Calculated properties

r2SCAN+rVV10//rev-vdW-DF2 predicts that the reaction H2* → 2 H* on Ru(0001) precovered with 5.9 C2H5 per nm² (1.02 nm² cell) (remark: not checked against measurements; a stray imaginary mode, so a lower structure may lie near; an adsorbed state may be short-lived) has a ΔE_rxn (species adsorbed separately) of -1.34 eV.
r2SCAN+rVV10//rev-vdW-DF2 predicts that CH3F(ads) → CH3(ads) + F(ads) on the Mo(111) surface (remark: not checked against measurements) has a ΔE_rxn (species adsorbed separately) of -2.31 eV.